First-principles data

We ran r2SCAN molecular dynamics on the recoil ejection of F from the surface of non-crystalline Al2O3 with F, in reconstructed form (outermost F atom with 1 F-Al bond to the surface, 8.471 eV recoil along the outward surface normal, 1.11 nm² cell, 0 K, single trajectory) (remark: a learned potential made the glass) and found that its maximum force opposing ejection of the F atom is 4.13 eV/Å, its F height change z − z_0 at the peak restoring force is 0.54 Å, its polar angle of the outgoing velocity as the F comes free is 24 °, its surface-parallel component of the F kinetic energy at escape is 0.21 eV, its kinetic energy of the substrate when F clears the surface is 0.28 eV and its largest slab-atom displacement at the moment the ejected F comes clear is 0.45 Å.
When the recoil ejection of F from the surface of reconstructed OH-terminated amorphous InGaZnO4 surface after OH-to-F exchange at 1.7 nm⁻² (single trajectory, F bonded to 1 surface In atom and 0.55 Å lower than the highest atom, given 5.819 eV of kinetic energy along the outward normal, 1.16 nm² supercell, T = 0 K) is calculated with r2SCAN molecular dynamics (remark: the fragment may still share charge with the slab where its flight was stopped; a learned potential made the glass), the maximum force opposing ejection of the F atom is 2.23 eV/Å, the F height change z − z_0 at the peak restoring force is 0.63 Å, the polar angle of the outgoing velocity as the F comes free is 22 °, the surface-parallel component of the F kinetic energy at escape is 0.24 eV, the kinetic energy of the substrate when F clears the surface is 0.19 eV and the largest slab-atom displacement at the moment the ejected F comes clear is 0.93 Å.